Simulation summary

Q: What does ωB97X-D3(BJ) give for gaseous Hf(OSiH2OSiH2Cl)CpCl2?
A: The dipole moment μ is 2.94 D.